Simulation summary

PBE0-D3(BJ)//ωB97X-D3(BJ) predicts that the pre-reaction complex of the gas-phase protolysis W(NH2)3Cl3 + NH3 → W(NH2)4Cl2 + HCl (total electron spin 0) (remark: not checked against measurements) has a H(298 K) − ΣH(free reactants, 298 K) of -28.8 kJ mol⁻¹.
rev-vdW-DF2 gives an ordered monolayer of the amine C8H19N (R-NH2 → RNH2*, R = octyl) on bare WC(0001), ending in W (areal density 4.55 nm⁻², 1-molecule supercell) (remark: this kind of calculation missed its lab check; such changes were mostly too negative) a change in work function after coating (Δφ) of -2.79 eV.
r2SCAN gives an O atom (neighbours Ga at 1.86 Å (which has 5 O), Ga at 1.90 Å (5 O), In at 2.09 Å (5 O)) in amorphous InGaO_x (In/Ga = 1/2) (pristine, quenched model 8) (remark: not checked against measurements; a learned potential made the glass) an initial-state O 1s core-level shift (CLS) from the mean O binding energy in the defect-free film of -0.46 eV.
ωB97X-D3(BJ) gives the reactant complex of the gas-phase ligand exchange NbH3Cp2 + AlCl3 → NbH2Cp2Cl + AlHCl2 (total electron spin 0) a scissile Nb–H bond distance of 1.80 Å, a niobium-hydrogen bond order from Mayer analysis for the bond that the reaction breaks of 0.58, a scissile Al–Cl bond distance of 2.13 Å, an aluminum-chlorine bond order from Mayer analysis for the bond that the reaction breaks of 1.06, a Nb–Cl separation for the bond created by the reaction of 3.87 Å and a Mayer bond order of the Nb–Cl bond formed in the reaction of 0.03.
HISS predicts that V_Ga near the interface of Si3N4 on the polar faces of Al0.25Ga0.75N (d = 3.9 Å from interface 2 into Al0.25Ga0.75N, (000-1) N-face of Al0.25Ga0.75N abutting Si3N4, NN: 4 N) (remark: one site in one model; the defect moves or rebonds away from this site; not converged with the cell's size; the same calculation in HSE06 missed its lab check) has an ε(-2/-3) − E_VBM, Al0.25Ga0.75N of 3.08 eV.
ωB97X-D3(BJ) gives gaseous LaCl2(OtBu) (name: (tert-butoxo)dichlorolanthanum) a Hirshfeld charge on La of 0.97 e, a Hirshfeld charge per Cl atom of -0.36 e and a Hirshfeld charge q(OtBu) of -0.25 e.
TASK on r2SCAN geometries predicts that InN (P63mc) with C on 2.78% of the In sites (8.9×10²⁰ cm⁻³) (periodic array of neutral dopants, at the undoped r2SCAN lattice, site symmetry m, no spin-orbit coupling) (remark: not checked against measurements; the conduction band edge is ill-defined) has an E(lowest split CBM level, doped) − E_CBM(undoped) of -0.302 eV, an unfolded spectral weight of the lowest component of the split conduction band minimum of 25 %, a conduction band edge shift ΔEc on doping (second-lowest split level) of -0.061 eV and a spectral weight of the second-lowest level of the split conduction band edge of 67 %.
optB88-vdW//rev-vdW-DF2 predicts that SiH3Cl adsorbed on Ni-terminated δ-Ni2Si(100) (axes b < a < c) precovered with 13.4 Si per nm² (1.05 nm² cell) (remark: the same calculation in rev-vdW-DF2 missed its lab check on clean surfaces; it may split as it lands; it binds differently on the clean surface) has an adsorption energy penalty vs. the clean surface (positive = weaker binding) of 1.24 eV.
PBEsol ΔSCF on r2SCAN+rVV10 geometries gives a C atom (bonded to H and 2 C; one of 4 alike) of intact adsorbed MgCp2 on bare monoclinic-phase ZrO2 (-111) substrate (adsorption density 0.75 nm⁻²) (remark: not checked against measurements; partly dissociated, with a bond stretched by over 18%) a C 1s core-level shift (CLS) referenced to the C atom with H, 2 C and Mg neighbors in an isolated MgCp2 molecule of -0.94 eV.
harmonic transition-state theory on optB88-vdW//rev-vdW-DF2 gives SiH3Cl* dissociation into SiH2Cl* and H* on Si-terminated Mo3Si(110) with 17.7 preadsorbed F atoms per nm² (surface cell area 1.35 nm²) (remark: the same calculation in rev-vdW-DF2 missed its lab check on clean surfaces' barriers; the surface itself rearranges; the layer rearranges into a higher form than its reference, and a lower one may exist) a log10 of the forward rate constant in s⁻¹ at 200 °C of -19.9, a log10 of the forward rate constant in s⁻¹ at 300 °C of -14.5, a log10 of the forward rate constant in s⁻¹ at 400 °C of -10.8, a 300 °C reverse rate constant per site at unit coverages, log10(k/s⁻¹) of 2.1 and a log10 of the reactive uptake coefficient at 300 °C, excluding site blocking by the layer of -26.4.
rev-vdW-DF2 on r2SCAN+rVV10 geometries predicts that the reaction Ta-O + H2S → Ta-SH + H-O of one molecule with one Ta-O bond in glassy Ta2O5 (for one representative 1.87 Å Ta–O bond, attacked Ta coordinated by 6 O, leaving O by 2 Ta, Ta–O–Ta angle 135°) (remark: the same calculation in r2SCAN+rVV10 missed its lab check on reaction energies; a learned potential made the glass; other bonds change too; the search is unsure in glasses with a metal; the molecule splits at another bond first; the attacked bond doesn't fully break) has an energy change on reaction, starting from the free gas and the gas-free glass (negative when favoured) of 1.46 eV.
r2SCAN+rVV10 gives a gain peak (mostly the C-H stretch of CH3 bonded to N; the lower in wavenumber of 2 such) in the infrared difference spectrum (after less before, reacting groups only, field normal to the surface, 20 cm-1 line width) of the step Hf(NMe2)4 → Hf(NMe2)3* + NMe2* on clean (100) face of germanium with p(2×2)-ordered buckled dimers (cell area 1.3 nm²) (remark: the product may have lower forms) a harmonic wavenumber of 2851 cm-1.